First-principles data

A (110)-oriented surface of AlInN₅Sc₃ (I4mm) (thickness t = 8.9 Å) was studied in MS2, where its valence band maximum below the vacuum level equals 3.88 eV.
A neutral O-site vacancy (VO) in delafossite CuLaO₂ (relative to the pure elements, supercell of 32 atoms) was studied in DFT-r2SCAN (remark: doubtful: it includes the strain energy of another functional's geometry), where its ΔEf equals 5.52 eV.
Pb₂SeTe (R3̄m) was studied in DFT-PBE, where its lattice parameter a equals 4.515 Å, its lattice parameter c equals 22.12 Å, its ρ equals 7.923 g/cc, its average nearest-neighbour interatomic distance equals 3.160 Å and its minimum interatomic distance equals 3.126 Å.
A (110)-oriented surface of CoTi (Pm3̄m) (thickness t = 16.6 Å) was studied in PET-OMat-S (machine-learned potential), where its E_surf equals 1.71 J m-2.
A sheet of Al₃In₂S₃ScTe₆ was studied in DFT-PBEsol (remark: doubtful: it includes the strain energy of another functional's geometry), where its mixing energy relative to isostructural InAlSTe₂ and ScAlSTe₂ sheets equals 11.61 meV/atom.
Cr3Fe2 (C2/m) was studied in MEAM (force field), where its bulk elastic modulus equals 188 GPa.
A neutral N-on-C antisite (NC) in CNTiZr (R3m) (relative to the pure elements, supercell of 28 atoms) was studied in DFT-PBEsol, where its ΔEf equals -2.12 eV.
IrNi₂Si₄Zr (Pm) was studied in PET-OMat-S (machine-learned potential), where its ΔEf equals -0.53 eV per atom.
A (100)-oriented surface of HgK₂O₂ (I4/mmm) (thickness t = 5.8 Å) was studied in PBE+D3(BJ), where its valence band maximum below the vacuum level equals 3.02 eV.
Within PBE0@PBE, BiCl₄Li (C2/m) is found to have a calculated lowest direct band-gap energy E_dir of 4.754 eV.
Cr substituting for Fe in B2 CoFe (Pm-3m) (1 in 16) was studied in DFT-PBE (remark: doubtful), where its DOS within ~0.4 eV of EF equals 0.666 states/eV per atom.
Au-site Ag (AgAu) in CaF2-type AuIn₂ (1 out of 8) was studied in DFT-PBE, where its lattice parameter a equals 6.688 Å, its average distance from the impurity site to the 8 nearest atoms equals 2.903 Å and its relative change in volume per atom equals 0.156 %.